| Formula | System | Functional | Remark | Result |
|---|---|---|---|---|
| (101) surface of α-cristobalite SiO2 with a single-silanol density of 4.9 nm⁻² | C atom (in CH3Cl3MoO; bonded to 3 H and O) of the adsorbed product of the step O-MoCl4* + MeOH → O-MoCl3(OMe)* + HCl (earlier: MoCl5 binds at O-H and loses Cl as HCl), surface coverage 0.61 nm⁻² | r2SCAN on r2SCAN+rVV10 geometries | the product may have lower forms | Q_Bader of C (ground state) 0.45 e; Bader charge of C with the core hole (hole charge included) -0.55 e; number of electrons gained by the adsorbate on core-hole formation from Bader analysis, which overestimates the charge transfer 0.16 |
| a free-standing (010) film of 6 cation layers cut from monoclinic (P21/c) Hf0.5Zr0.5O2 | Hf and Zr in alternate planes, bare | one-shot HSE06 on r2SCAN+rVV10 orbitals and geometries | this method missed its lab check; the k-mesh can miss a band edge | IE from the bulk valence band edge (two-face mean) 8.89 eV |
| first intermediate in the aqueous cleavage of the Si-O bond of Si(OSiH3)2(OH)-OSiH3 (a cluster model of SiO2) by acetic acid | 3 further explicit waters, etchant at 1 mol/L, associative path; at this point: adduct | B3LYP-D4/C-PCM | - | Si(central)–O(leaving) bond length 1.749 Å |
| InGaZnO4 quenched into the amorphous state at 3 K ps⁻¹ | O atom (bonded to 1 In, 1 Ga and 1 Zn; to 1 In, 1 Ga and 2 Zn without the defect; 3.78 Å from the defect) at interstitial H (charge +1; as a hydroxyl; nearest metals Zn at 2.4 Å, Zn at 2.5 Å, In at 2.7 Å, Ga at 2.7 Å and Zn at 2.8 Å) | DFT (r2SCAN) | not checked against measurements; a learned potential made the glass; includes a lasting rearrangement of the glass; without the cell's charged background, about 0.2 eV higher per unit of positive charge; with the core hole its sign may differ | initial-state O 1s core-level binding energy shift relative to the O average in the defect-free film -0.69 eV; initial-state ΔBE(O 1s) vs. the same atom without the defect -0.61 eV |